Compound  Symmetry  Case  Functional  Result
Fe2 Pd8 Sb1(100) surface  C2/m, #12  13.3 Å film  DFT-PBEsol  mean density of states in a window of roughly ±0.2 eV centred on EF 0.668 states/eV per atom; degree of spin polarisation around EF -44.45 %; maximum site-projected spin moment 3.361 Bohr magnetons
Ni3C  R-3c  Cl substituting for C, 25% Cl  DFT-PBEsol  mean density of states in a window of roughly ±0.4 eV centred on EF 0.666 states/eV per atom
Hf2ZrSn2S10  Cm  -  HSE06+D3(BJ)  CBM effective mass 0.52 m_0
C1 Ca1 La2 Sn1  P4/mmm, #123  neutral interstitial La (La_i), 30-atom cell  DFT-r2SCAN  displacement d_max of the most displaced host atom 0.575 Å